Formula & System & Theory & ¹⁷O isotropic hyperfine coupling constant [MHz] & Anisotropic part b of the ¹⁷O hyperfine interaction (A∥ = a$_{iso}$ + 2b) [MHz] & eQV_zz/h at the ¹⁷O nucleus [MHz] & Asymmetry of the EFG tensor & ∫(ρ↑ − ρ↓) dV over the atom's Voronoi cell [electrons] & s-projected spin magnetization within the atom's PAW sphere [electrons] \\
\hline
low quartz (O$_{2}$Si) & interstitial iron (Fe$_{i}$), charge +1, spin 3/2, about C2 symmetry, nucleus: O with 2 Si at 1.65 Å and 1 Fe at 2.11 Å, 2.11 Å from the atom with the most spin, mean of 2 alike & HSE06 hybrid DFT & -6.18 & -1.19 & -5.00 & 0.52 & 0.029 & 0.002 \\